Crystal; Case; Functional; Spin-up minus spin-down electron count in the atom's Voronoi cell [electrons]
low quartz (SiO2); C-for-Si substitution paired with the K interstitial, charge 0, spin 1/2, about C1 symmetry, nucleus: Si with 4 O at 1.60 to 1.62 Å, 2.86 Å from the atom with the most spin; r²SCAN on HSE06 geometries; 0.017